formula; method; remark; standard deviation of the (+2/0) charge transition level across sites at the top of the valence band [eV]; site-to-site standard deviation of the +2/0 thermodynamic transition level measured from the valence band maximum (sites at the valence band edge) [eV]
self-trapped holes (a peroxide at charge +2) in amorphous InGaZnO4 of low density (4.75 g/cm³); DD-PBE0; "a learned potential made the glass; not checked against measurements, and a related check on crystals missed"; 0.13; 0.20